Computed values

We ran scalar-relativistic LDA on a pair of neutral O and Sb atoms in vacuum (lowest-energy state found, with respect to the isolated atoms) (remark: not checked against measurements) and found that its interaction energy (0.5 Å apart) is 827.7 eV, its interaction energy (0.6 Å apart) is 463.2 eV, its interaction energy (0.7 Å apart) is 272.1 eV, its interaction energy (0.8 Å apart) is 167.1 eV, its interaction energy (0.9 Å apart) is 105.1 eV and its interaction energy (1 Å apart) is 64.70 eV.

When a pair of neutral Ga and Y atoms in vacuum (lowest-energy state found, with respect to the isolated atoms) is calculated with scalar-relativistic r2SCAN (remark: not checked against measurements), the interaction energy (2.2 Å apart) is -0.167 eV and the interaction energy (2.4 Å apart) is -1.185 eV.

When a pair of neutral P and Kr atoms in vacuum (lowest-energy state found, with respect to the isolated atoms) is calculated with scalar-relativistic MP2 (remark: not checked against measurements), the interaction energy (1.8 Å apart) is 5.722 eV, the interaction energy (2 Å apart) is 3.374 eV, the interaction energy (2.2 Å apart) is 2.409 eV, the interaction energy (2.4 Å apart) is 1.718 eV, the interaction energy (2.6 Å apart) is 0.962 eV and the interaction energy (2.8 Å apart) is 0.522 eV.

We ran scalar-relativistic MP2 on a pair of neutral Na and Pd atoms in vacuum (lowest-energy state found, with respect to the isolated atoms) (remark: not checked against measurements) and found that its interaction energy (0.2 Å apart) is 9335.8 eV, its interaction energy (0.25 Å apart) is 5733.5 eV, its interaction energy (0.3 Å apart) is 3747.5 eV, its interaction energy (0.35 Å apart) is 2591.4 eV, its interaction energy (0.4 Å apart) is 1865.6 eV and its interaction energy (0.45 Å apart) is 1354.8 eV.

We ran scalar-relativistic CCSD(T) on a pair of neutral I and Lu atoms in vacuum (lowest-energy state found, with respect to the isolated atoms) (remark: not checked against measurements) and found that its interaction energy (2 Å apart) is 2.896 eV, its interaction energy (2.2 Å apart) is -1.387 eV and its interaction energy (2.4 Å apart) is -3.411 eV.

When an isolated neutral Ni–Ni atom pair (lowest-energy state found, with respect to the isolated atoms) is calculated with scalar-relativistic r2SCAN (remark: not checked against measurements), the interaction energy (2 Å apart) is -2.049 eV.

When a pair of neutral As and Nb atoms in vacuum (lowest-energy state found, with respect to the isolated atoms) is calculated with scalar-relativistic PBE0 (remark: not checked against measurements), the interaction energy (0.7 Å apart) is 635.5 eV, the interaction energy (0.8 Å apart) is 386.2 eV, the interaction energy (0.9 Å apart) is 245.6 eV, the interaction energy (1 Å apart) is 159.2 eV, the interaction energy (1.1 Å apart) is 104.0 eV and the interaction energy (1.2 Å apart) is 67.68 eV.

When an isolated pair of neutral Si and Se atoms (lowest electronic state found, relative to the separate atoms) is calculated with scalar-relativistic ωB97M-V (remark: not checked against measurements), the interaction energy (0.5 Å apart) is 968.5 eV, the interaction energy (0.6 Å apart) is 551.0 eV, the interaction energy (0.7 Å apart) is 317.2 eV, the interaction energy (0.8 Å apart) is 193.1 eV, the interaction energy (0.9 Å apart) is 123.6 eV and the interaction energy (1 Å apart) is 81.35 eV.